When a neutral Hf vacancy in Hf2TiC3 (P-3m1) (24-atom cell) is calculated with PBE, the mean outward shift of the defect site's first shell of neighbours is 0.081 Å and the largest shift of a host atom is 0.086 Å.
When a neutral Se-on-Ge antisite in GeSb2Se4 (R3m) (28-atom cell) is calculated with rev-vdW-DF2, the mean outward shift of the defect site's first shell of neighbours is 0.231 Å and the largest shift of a host atom is 0.262 Å.
We ran PBE on a neutral missing Si atom (v_{Si}) (site 2 of 2) in ordered Ge0.5Si2.5N4 (#82) (28 atoms per supercell) and found that its mean outward shift of the defect site's first shell of neighbours is 0.188 Å and its largest shift of a host atom is 0.228 Å.
We ran PBE on neutral P on the Al site (P_{Al}) in AlGaNP (#160) (28 atoms per supercell) (remark: doubtful: the result may have an error that comes from the set-up or the analysis) and found that its mean outward shift of the defect site's first shell of neighbours is -0.206 Å.
We ran PBE on a neutral missing N atom (v_{N}) (site 2 of 2) in MoTiN (#157) (27 atoms per supercell) and found that its mean outward shift of the defect site's first shell of neighbours is 0.015 Å and its largest shift of a host atom is 0.054 Å.
When a neutral missing Nb atom (v_{Nb}) in NbTi2N3 (#71) (30 atoms per supercell) is calculated with PBE, the mean outward shift of the defect site's first shell of neighbours is 0.023 Å and the largest shift of a host atom is 0.152 Å.
We ran PBE on a neutral lattice vacancy (v_{W}) in W (#229) (32 atoms per supercell) and found that its mean outward shift of the defect site's first shell of neighbours is -0.026 Å and its largest shift of a host atom is 0.026 Å.
When a neutral missing P atom (v_{P}) (5-fold site) in CuP2 (#14) (24 atoms per supercell) is calculated with r2SCAN, the mean outward shift of the defect site's first shell of neighbours is 0.194 Å and the largest shift of a host atom is 0.570 Å.
We ran r2SCAN on a neutral Pt vacancy in NiAs-type PtSn (P63/mmc) (32-atom cell) and found that its mean outward shift of the defect site's first shell of neighbours is -0.055 Å and its largest shift of a host atom is 0.083 Å.
When a neutral missing N atom (v_{N}) (site 1 of 2) in beta-Nb2N (#162) (27 atoms per supercell) is calculated with PBEsol, the mean outward shift of the defect site's first shell of neighbours is 0.015 Å and the largest shift of a host atom is 0.019 Å.
We ran PBE on a neutral missing Pt atom (v_{Pt}) (site 2 of 3) in Pt3CoSi4 (#6) (32 atoms per supercell) and found that its mean outward shift of the defect site's first shell of neighbours is -0.127 Å and its largest shift of a host atom is 0.303 Å.
We ran PBEsol on a neutral S vacancy in Rb2S (Pnma) (24-atom cell) and found that its mean outward shift of the defect site's first shell of neighbours is 0.103 Å and its largest shift of a host atom is 0.224 Å.
When a neutral missing S atom (v_{S}) (site 4 of 5) in ordered MoS1.25Se0.75 (#156) (36 atoms per supercell) is calculated with PBE+D3(BJ), the mean outward shift of the defect site's first shell of neighbours is 0.001 Å and the largest shift of a host atom is 0.078 Å.
We ran r2SCAN on a neutral missing Si atom (v_{Si}) (next to 4 Ge, 2 Si, 4 Ti and 2 W) in Ti3WSi3Ge (#6) (32 atoms per supercell) and found that its mean outward shift of the defect site's first shell of neighbours is -0.076 Å and its largest shift of a host atom is 0.415 Å.
We ran r2SCAN on neutral Ag on the In site (Ag_{In}) in InAg3 (#164) (36 atoms per supercell) and found that its mean outward shift of the defect site's first shell of neighbours is -0.030 Å and its largest shift of a host atom is 0.049 Å.
We ran r2SCAN on a neutral In vacancy (site 4 of 5) in In5PAs3Sb (Cm) (30-atom cell) and found that its mean outward shift of the defect site's first shell of neighbours is -0.406 Å and its largest shift of a host atom is 0.865 Å.
When a neutral Ni vacancy (next to 2 Bi, 3 In, 5 Ni and 1 Sb) in Ni6In2BiSb (P2) (30-atom cell) is calculated with PBEsol, the mean outward shift of the defect site's first shell of neighbours is 0.011 Å and the largest shift of a host atom is 0.151 Å.
We ran PBEsol on neutral Mg on the Zn site (Mg_{Zn}) in ordered Mg0.75Zn0.25O (#65) (biaxially strained by -1% in the (001) plane ({110} in cubic notation), cell of 32 atoms) and found that its mean outward shift of the defect site's first shell of neighbours is -0.025 Å and its largest shift of a host atom is 0.026 Å.
When a neutral missing Bi atom (v_{Bi}) in NiAs-type BiPt (48 atoms per supercell) is calculated with PBEsol, the mean outward shift of the defect site's first shell of neighbours is 0.030 Å and the largest shift of a host atom is 0.141 Å.
We ran PBEsol on neutral Ti on the Ta site (Ti_{Ta}) in Ta2TiN3 (#139) (30 atoms per supercell) and found that its mean outward shift of the defect site's first shell of neighbours is -0.030 Å and its largest shift of a host atom is 0.052 Å.
When neutral Cd on the Te site (Cd_{Te}) (next to 3 Cd and 3 Sn) in SnCdTe3 (#160) (35 atoms per supercell) is calculated with PBE, the mean outward shift of the defect site's first shell of neighbours is 0.069 Å and the largest shift of a host atom is 0.269 Å.
When a neutral missing Mg atom (v_{Mg}) in MgKH3 (#221) (40 atoms per supercell) is calculated with PBEsol, the mean outward shift of the defect site's first shell of neighbours is 0.125 Å and the largest shift of a host atom is 0.125 Å.
We ran PBEsol on a neutral missing O atom (v_{O}) in PbTiBa2O6 (#225) (30 atoms per supercell) and found that its mean outward shift of the defect site's first shell of neighbours is -0.143 Å and its largest shift of a host atom is 0.453 Å.
When a neutral missing Zr atom (v_{Zr}) in rock-salt ZrP (32 atoms per supercell) is calculated with r2SCAN, the mean outward shift of the defect site's first shell of neighbours is -0.051 Å and the largest shift of a host atom is 0.051 Å.